Simulation summary

Within HSE06 on r2SCAN geometries, an O atom (bonded to 2 Ga and 1 Zn; 2.69 Å from the defect) at interstitial H (charge -1; as a hydroxyl; nearest metals Ga at 2.4 Å, Zn at 2.5 Å, Zn at 2.6 Å, In at 2.7 Å and In at 2.8 Å) in amorphous InGaZnO4 cooled from the melt at 3 K/ps (remark: such values missed their lab check; a learned potential made the glass; metals trap two of the electrons, and in HSE06 such forms are almost never as stable as charge +1; includes a lasting rearrangement of the glass) is found to have a ¹⁷O QCC (C_Q) of 5.57 MHz.